PBEsol run on KNaLi2Be4Sb3P (space group Cm) (remark: doubtful) finished: average electronic part of the relative permittivity = 9.898, long-wavelength refractive index n_∞ averaged over polarisation directions = 3.146
PBEsol run on Zn2HfTiN4 (space group #10) (remark: doubtful) finished: average electronic part of the relative permittivity = 11.77, long-wavelength refractive index n_∞ averaged over polarisation directions = 3.431
PBEsol run on lithium peroxide (space group #136) finished: average electronic part of the relative permittivity = 2.594, long-wavelength refractive index n_∞ averaged over polarisation directions = 1.611, linear birefringence (e-ray index minus o-ray index) = -0.146
PBEsol run on RbLi5O6 (space group Imm2) finished: average electronic part of the relative permittivity = 2.709, long-wavelength refractive index n_∞ averaged over polarisation directions = 1.646
HLE16 run on lead metatantalate (space group #123), uniaxial strain ∥ [001]: +2.25% finished: average electronic part of the relative permittivity = 5.908, long-wavelength refractive index n_∞ averaged over polarisation directions = 2.431, linear birefringence (e-ray index minus o-ray index) = -0.047
PBEsol run on Mg2C (space group Fm-3m), +3% biaxial strain in the (001) plane, other dimensions held (remark: doubtful) finished: average electronic part of the relative permittivity = 9.554, long-wavelength refractive index n_∞ averaged over polarisation directions = 3.091
PBEsol run on RbScTe2 (space group #166), uniaxial strain ∥ [1-100]: +0.5% (remark: doubtful) finished: average electronic part of the relative permittivity = 8.361, long-wavelength refractive index n_∞ averaged over polarisation directions = 2.892
r²SCAN+D3(BJ) run on CaMg2Al2Se6 (space group P1) finished: average electronic part of the relative permittivity = 4.522, long-wavelength refractive index n_∞ averaged over polarisation directions = 2.126